Simulation summary

When As_O at the (10-10) IDB* inversion domain boundary in hexagonal zinc oxide (ZnO) (space group P6_3mc) (q = -1) is calculated with r2SCAN meta-GGA, the net atomic charge of As from Bader analysis, site nearest the fault plane is -0.96 e, the dNN(As), site closest to fault plane is 2.277 Å, the net atomic charge of As from Bader analysis, far from the fault is -0.92 e and the shortest bond length of As in the bulk-like region away from the fault is 2.279 Å.

We ran DD-r2SCAN on Zn on La's site in hexagonal La2O3 (space group P-3m1) (net spin 1 μB at charge -2 and 0 μB at charge -3) (remark: one charge is never the lowest (negative U)) and found that its configuration-coordinate difference ΔQ between the q = -2 and q = -3 equilibrium geometries is 5.03 amu^½ Å and its max. atomic displacement, -2/-3 is 0.48 Å.

When EtCpH on Rh(111) (EtCpH: 1-ethylcyclopentadiene) is calculated with r2SCAN+rVV10//rev-vdW-DF2 (remark: the same calculation in rev-vdW-DF2 missed its lab check; the slab's lower magnetic state isn't used), the adsorption energy E_ads (negative = bound) is -2.85 eV and the energy of formation from CH4(g) and H2(g) is 5.17 eV.

When a Mg atom (bonded to 7 C, and to O of the surface) of intact adsorbed MgCp2 on α-cristobalite SiO2(101) with 4.9 single silanols per nm² (coverage 0.61 per nm²) is calculated with r2SCAN ΔSCF on r2SCAN+rVV10 geometries (remark: its lab check passed, but had no case like this; partly dissociated, with a bond stretched by over 18%; its calibration, in a metal, may not carry over), the Mg 2p3/2 core ionization energy (relative to the vacuum level of the surface with no adsorbate, calibrated using one experimental peak) is 56.40 eV.

When SiBrCH3 adsorbed on Si-terminated Mo3Si(110) is calculated with rev-vdW-DF2 (remark: some starts fell apart, so it may be short-lived), the shortest adsorbate-surface Si-Si bond length is 2.36 Å, the shortest adsorbate-to-substrate Si–Mo bond distance is 2.46 Å, the shortest adsorbate-to-substrate Br–Mo bond distance is 2.82 Å, the C–H bond length in the adsorbate is 1.10 Å, the C–Si bond length in the adsorbate is 1.88 Å and the Si–Br bond length in the adsorbate is 2.42 Å.

We ran PBEsol ΔSCF on r2SCAN+rVV10 geometries on a Cl atom (bonded to 3 Ru of the surface) of reacted BCl3 (split into BCl2 (on Ru) and Cl (on Ru)) on bare Ru(0001) slab (coverage 0.99 × 10¹⁴ cm⁻²) (remark: its lab check passed, but had no case like this; other products may be lower) and found that its Cl 2p3/2 core-level binding energy (CLBE, Fermi-level reference, aligned to one measured peak) is 198.93 eV.

We ran DFT-LDA on Gd-doped tetragonal (P42/nmc) ZrO2 with Gd on 6.25% of cation sites and compensating vacancies on 1.56% of O sites (-1% biaxial strain relative to the polar phase's (111) plane, lowest-energy orientation for this phase, one Zr30Gd2O63 SQS cell) (remark: not checked against measurements) and found that its ε∞ (mean) is 5.53.

When dissociative electron capture by gaseous TaOCl to give TaCl⁻ and atomic oxygen is calculated with ωB97M-V//ωB97X-D3(BJ) (remark: not checked against measurements; a ground state's spin is unsure; spin-contaminated; lacks the spin-orbit correction), the thermodynamic threshold (T = 0 K) is 6.86 eV.

We ran transition-state theory on optB88-vdW//r2SCAN+rVV10 on the reaction C2F3O* → CF3* + CO* at a full inhibitor layer of CF3COOH (bound by CF3COOH → C2OF3* + O* + ½ H2; 3.4 per nm²) on W(110) (clean surface) (1.48 nm² supercell) (remark: r2SCAN+rVV10 missed its lab check on layers' densities and losses; the products may lie far above their lowest places) and found that its log kb (base 10, backward reaction, s⁻¹) at 250 °C is 6.6.

We ran LC-ωPBE-D3(BJ)/SMD//B3LYP-D4 on the aqueous cleavage of the Ga-N bond of [Ga(OH)3-NH2]⁻ (a cluster model of GaN in an alkali) by F⁻ (3 further explicit waters, etchant at 1 mol/L, an alternative to the lowest path found, a path on which the metal first binds the new group) (remark: this method missed its lab check; continuum solvation is poor at so high a charge; the metal has fewer neighbors than in many solids, so may react far more easily than its film; the metal may hold too few waters; ωB97M-V's barriers on metals are below measured ones) and found that its Gibbs energy of activation at 25 °C taken as the largest increase from the reactants or any preceding minimum is 57.3 kJ mol⁻¹.

When the reaction SiH3SiH2* → SiH3* + SiH2* on Ni/Si-terminated NiSi(111) is calculated with rev-vdW-DF2 (remark: this method missed its lab check; the saddle has no imaginary mode on a rigid slab; an earlier saddle may be higher), the Ea from the adsorbed reactant is 0.11 eV.

When Me2AlCl on bare Co(0001) (coverage 1.19 per nm², reacted: split into AlCH3 (on Co), CH3 (on Co) and Cl (on Co), 1 Al-C and 1 Al-Cl bonds opened) is calculated with r2SCAN+rVV10 (remark: this method missed its lab check; counts from the monomer, though the vapour can be largely dimers; other products may be lower), the reactive adsorption energy relative to the gas-phase molecule (negative = exothermic) is -2.29 eV.

We ran r2SCAN meta-GGA on palladium interstitial in amorphous TiN (relaxed from the largest voids, site-averaged) (remark: a learned potential made the glass) and found that its net Bader charge on Pd in the relaxed resting position is -0.54 e, its Pd Bader volume at the local minimum is 18.8 Å³, its local moment on the Pd atom at its resting site is 0.0 μ_B and its first-neighbour distance of the Pd atom at its local energy minimum is 2.21 Å.

We ran HSE06 + Boltzmann transport with a constant relaxation time on half-Heusler LiInSn (r2SCAN-relaxed structure) (remark: the same calculation in r2SCAN missed its lab check on Hall coefficients for a constant mean free path; its Fermi surface is small, so slight doping could change this greatly) and found that its ordinary Hall coefficient for ωcτ ≪ 1 at 295 K (RH < 0 for electrons) is -509 ×10⁻¹⁰ m³/C.

When the gas-phase dissociative ionization e⁻ + SiMe3(OEt) → SiMe3 + OEt⁺ (rearranged) + 2 e⁻ is calculated with B2GP-PLYP-D3(BJ)//ωB97X-D3(BJ) (remark: not checked against measurements), the thermodynamic threshold (T = 0 K) is 11.31 eV.

We ran CCSD(T)//ωB97X-D3(BJ) on the gas-phase dissociative electron attachment e⁻ + tmeda → (CH3)2NCH2CH2 + NMe2⁻ (parent molecule: tetramethylethylenediamine) (remark: not checked against measurements) and found that its thermodynamic threshold (T = 0 K) is 2.80 eV.

Experimentally, InP (F-43m) has a = 5.87 Å (cubic, single crystal). We ran DFT (PBEsol) on cubic indium phosphide (InP) (space group F-43m) and found that its a-axis length is 5.879 Å.

When the reaction RuCpEt(CO)2 → Ru(C5H5)Et(CO)* + CO (RuCpEt(CO)2 = dicarbonyl(cyclopentadienyl)(ethyl)ruthenium) on Cu2O(100) surface bearing 5.6 bridging OH groups per nm², representing the native oxide of copper (1.43 nm² supercell) is calculated with optB88-vdW//r2SCAN+rVV10 (remark: not checked against measurements), the energy change of reaction from isolated reactants to adsorbed products is 0.42 eV, the ΔE, separated reactants → separated products is 0.85 eV and the desorption energy E_des of the gas-phase product is 0.44 eV.

When F on O's site in amorphous InGaZnO4 (at an O site originally bonded to Ga at 1.83 Å, Ga at 1.85 Å, Zn at 1.96 Å) is calculated with HSE06 hybrid DFT (remark: a learned potential made the glass; not checked against measurements; one site in one model), the reaction energy for filling the oxygen vacancy with ½F2 (charge state 0 → +1, Fermi level at the CBM, negative if favorable) is -4.12 eV and the reaction energy for filling the oxygen vacancy with ½F2 (charge state +2 → +1, Fermi level at the CBM, negative if favorable) is -4.18 eV.

We ran PBEsol ΔSCF on r2SCAN+rVV10 geometries on a surface Al atom (bonded to 3 O, and to F of the adsorbate; 0.6 Å below the adsorbate-free surface's top heavy atom) beside reacted HF (split into F (on Al) and H (on O)) on bare amorphous Al2O3 (coverage 0.90 per nm²) (remark: its lab check passed, but had no case like this; one small patch, and a learned potential made the glass; other products may be lower) and found that its XPS chemical shift of Al 2p3/2 from the substrate component is 0.49 eV.

When the reaction GeCl4 → GeCl3* + Cl* on bare (100)-oriented Si0.5Ge0.5 surface reconstructed into a p(2×2) pattern of tilted dimers (1.22 nm² supercell) is calculated with optB88-vdW//r2SCAN+rVV10 (remark: r2SCAN+rVV10 missed its lab check on barriers; a lower path may exist; one random arrangement of the alloy), the activation barrier from the adsorbed state is 0.20 eV and the transition-state level, with the zero of energy at the separated reactants is -0.38 eV.

When ZnO (wurtzite), Ti content 2.08% of cation sites, compensating cation vacancies 2.08% of cation sites (0 GPa, Zn46TiO48 quasirandom supercell, single configuration, one polar domain) is calculated with r2SCAN+rVV10 (remark: this method missed its lab check), the d33 piezoelectric coefficient is 13.5 pm/V, the d31 piezoelectric coefficient is -6.8 pm/V, the d15 piezoelectric coefficient is -14.8 pm/V and the effective d33,f of a film clamped by its substrate, along c is 6.35 pm/V.

When an O atom (bonded to 2 Ga and 1 Zn; 2.85 Å from the defect) at an O vacancy holding one H (charge +1; as H on metal; the missing O was bonded to 2 Ga and 1 Zn; nearest metals Ga at 1.8 Å, Zn at 2.1 Å, Ga at 2.3 Å, Zn at 2.9 Å and In at 3.2 Å) in non-crystalline In–Ga–Zn oxide with [In]:[Ga]:[Zn] = 2:1:2 is calculated with r2SCAN meta-GGA (remark: such values missed their lab check; a learned potential made the glass), the electric quadrupole coupling constant C_Q of the O-17 nucleus is 5.63 MHz and the quadrupolar asymmetry parameter ηQ is 0.32.

When Ge-site W (W_Ge) in rutile germania (space group P4_2/mnm) (lowest formation energy configuration for each q) is calculated with DD-r2SCAN (remark: not checked against measurements), the trap level Et − Ev (2+/+) is 1.95 eV, the pressure derivative of the (+2/+1) level position above the valence-band maximum is -7 meV/GPa and the pressure coefficient of EC − ε(+2/+1) is 59 meV/GPa.

When the reaction O-H* + RuCpEt(CO)2 → O-Ru(C5H5)(CO)2* + C2H6 (RuCpEt(CO)2 = dicarbonyl(cyclopentadienyl)(ethyl)ruthenium) on OH-terminated amorphous TiO2 (4.1 OH nm⁻²) (1.46 nm² supercell) is calculated with rev-vdW-DF2//r2SCAN+rVV10 (remark: not checked against measurements; one patch of a glass that a learned potential made), the energy change of reaction from isolated reactants to adsorbed products is -1.27 eV, the ΔE, separated reactants → separated products is -1.00 eV and the desorption energy E_des of the gas-phase product is 0.26 eV.

We ran LAK on r2SCAN geometries on an In atom (bonded to 6 O; 2.83 Å from the defect) at interstitial H (charge +1; as a hydroxyl; nearest metals In at 2.6 Å, In at 2.7 Å, In at 2.8 Å, Ga at 2.8 Å and In at 3.0 Å) in non-crystalline In–Ga–Zn oxide with [In]:[Ga]:[Zn] = 3:1:1 (remark: such values missed their lab check, which had only other elements; a learned potential made the glass) and found that its indium-115 quadrupolar coupling C_Q is -297 MHz.

When CH3NH(a) → CH3N(a) + H(a) on the Si-terminated (112) face of the tetragonal polymorph of MoSi2 is calculated with harmonic transition-state theory on optB88-vdW//rev-vdW-DF2 (remark: the same calculation in rev-vdW-DF2 missed its lab check on barriers), the log10(k1/s⁻¹), forward step, T = 200 °C is -3.7, the log10(k1/s⁻¹), forward step, T = 300 °C is -1.0, the log10(k1/s⁻¹), forward step, T = 400 °C is 1.0 and the log10 of the backward rate constant in site⁻¹ s⁻¹ at 300 °C and unit coverages is -2.0.

We ran r2SCAN meta-GGA on an O atom (bonded to 2 In and 1 Zn; to 3 In and 1 Zn without the defect; 2.55 Å from the defect) at an O vacancy (charge +2; the missing O was bonded to 3 In and 2 Zn; nearest metals In at 2.0 Å, In at 2.4 Å, Zn at 2.5 Å, Zn at 2.7 Å and In at 2.7 Å) in amorphous In-Zn oxide (In:Zn = 1:1) (remark: such values missed their lab check; a learned potential made the glass) and found that its electric quadrupole coupling constant C_Q of the O-17 nucleus is 5.07 MHz and its quadrupolar asymmetry parameter ηQ is 0.50.

When an O atom (bonded to 2 In and 2 Zn; 3.13 Å from the defect) at an O vacancy holding one H (charge -1; as H on metal; the missing O was bonded to 3 In and 1 Zn; nearest metals Zn at 1.9 Å, In at 2.2 Å, In at 2.6 Å, In at 3.1 Å and Zn at 3.7 Å) in non-crystalline In–Ga–Zn oxide with [In]:[Ga]:[Zn] = 1:1:2 is calculated with HSE06 on r2SCAN geometries (remark: such values missed their lab check; a learned potential made the glass; metals trap two of the electrons, and in HSE06 such forms are almost never as stable as charge +1; includes a lasting rearrangement of the glass), the electric quadrupole coupling constant C_Q of the O-17 nucleus is -2.28 MHz.

When H interstitial in 3:1:2 (In:Sn:Zn) amorphous In-Sn-Zn oxide (145-atom model no. 1) is calculated with HSE06 (relaxed in HSE06) + transition-state theory with r2SCAN prefactors (remark: a learned potential made the glass; the activation energy is too high, to judge by measurements), the log D (base 10, D in cm²/s) for the +1 charge state at 100 °C is -17.9, the log D (base 10, D in cm²/s) for the +1 charge state at 200 °C is -14.7, the log D (base 10, D in cm²/s) for the +1 charge state at 300 °C is -12.5 and the log D (base 10, D in cm²/s) for the +1 charge state at 400 °C is -10.9.

When the gas-phase dissociative ionization e⁻ + SiHMe3 → SiMe3⁺ + H + 2 e⁻ is calculated with CCSD(T)//ωB97X-D3(BJ) (remark: not checked against measurements), the thermodynamic threshold (T = 0 K) is 10.27 eV.

We ran PBE0-D3(BJ)//ωB97X-D3(BJ) on the gas-phase ion-pair formation e⁻ + Hf(OMe)4(NHMe2) → Hf(OMe)3(NHMe2)⁺ + OCH3⁻ + e⁻ (remark: not checked against measurements) and found that its thermodynamic threshold (T = 0 K) is 7.48 eV.